With SCAN, we obtain for a (010) slab of monoclinic ordered Sc₀.₇₅In₀.₂₅N in P2₁/m (slab thickness = 8.1 Å) an ionisation energy of 3.92 eV.
Calculations on an isolated sheet of orthorhombic ordered InBr₀.₅I₀.₅ in Amm2 (3L) with rev-vdW-DF2 (remark: doubtful) yield an ionisation energy of 4.78 eV.
With r2SCAN+rVV10, we obtain for an isolated sheet of monoclinic NaGeI₃ in P2₁/m (2L) an ionisation energy of 6.19 eV.
With PBEsol, we obtain for the (010) surface of HfO2 in P21212 (7.7 Å film) an ionisation energy of 3.78 eV.
With LAK, we obtain for a (110) slab of rock-salt CaTe (slab thickness = 8.9 Å) an ionisation energy of 4.64 eV.
Calculations on a (111) slab of α-Sn (hydrogen-terminated film, 7.5 Å thick) with revPBE+D3(BJ) yield an ionisation energy of 4.63 eV.
With HSE06@PBE, we obtain for the (100) surface of monoclinic InGaO3 in C2/m (12.9 Å film) an ionisation energy of 7.99 eV.
With r2SCAN+D3(BJ)-ATM, we obtain for a slab cut parallel to the (110) plane of InAs (thickness ≈ 13 Å, P substituted for the outermost As) an ionisation energy of 5.22 eV.
With PBE+rVV10L, we obtain for a (110) slab of cubic CsI (slab thickness = 6.6 Å) an ionisation energy of 5.03 eV. When CsI (Pm-3m) is measured, the ionisation energy is 6.4 eV (photoemission threshold).
Calculations on a (112̄0) slab of rhombohedral Al₂O₃ in R3m (slab thickness = 7.5 Å) with PBEsol yield an ionisation energy of 6.71 eV.
Calculations on an isolated sheet of rhombohedral GeSb₂Te₄ in R3m (1L) with r2SCAN+rVV10 (remark: doubtful) yield an ionisation energy of 4.70 eV.
Calculations on a sheet of δ-GaSe in P63mc (1 layer) with PBE+D4 yield an ionisation energy of 5.90 eV. When GaSe (phase not stated) is measured, the ionisation energy is 5.4 eV.
Calculations on the (010) surface of Ga2AlAs3 in Imm2 (18.3 Å film) with HSE06@PBE yield an ionisation energy of 5.43 eV.
With PBE+D3(BJ), we obtain for an isolated sheet of monoclinic Sn₂GeSe₆ in C2/m (2L) an ionisation energy of 5.73 eV.
Calculations on a (010) slab of monoclinic ordered In₀.₇₅Ga₀.₂₅P₀.₅As₀.₅ in Cm (slab thickness = 6.2 Å) with PBEsol yield an ionisation energy of 5.10 eV.
With r²SCAN, we obtain for a (001) slab of monoclinic RbBSe₃ in P2₁/c (slab thickness = 11.9 Å) an ionisation energy of 4.92 eV.
Calculations on an isolated sheet of ordered In₀.₅Ga₀.₅S₀.₅Se₀.₅ with BLYP+D3 (remark: doubtful) yield an ionisation energy of 5.87 eV.
With PBE+D3(BJ), we obtain for a sheet of In2SeS in P3m1 (2 layers) (remark: doubtful) an ionisation energy of 5.69 eV.
Calculations on a sheet of 3R-MoSe2 in R3m (3 layers) with PBE+D3(BJ) (remark: doubtful) yield an ionisation energy of 4.99 eV.
With PBEsol, we obtain for the (11-20) surface of MgCdS2 in P3m1 (6.1 Å film) an ionisation energy of 6.22 eV.
With PBE0@PBE, we obtain for an isolated sheet of tetragonal CdTeMoO₆ in P4̄2₁m (2L) an ionisation energy of 9.33 eV.
Calculations on a (001) slab of diamond cubic Si in Fd3̄m (hydrogen-terminated film, 20.5 Å thick) with HSE06@PBE yield an ionisation energy of 5.15 eV.
Calculations on a (101̄0) slab of wurtzite HgTe (slab thickness = 4.0 Å) with r2SCAN+D4 yield an ionisation energy of 5.14 eV. Measurements on HgTe (F-43m) find an ionisation energy of 5.5 eV (photoelectric threshold).
With PBEsol, we obtain for a (112̄0) slab of rhombohedral ZrZnO₃ in R3c (slab thickness = 5.3 Å) an ionisation energy of 6.63 eV.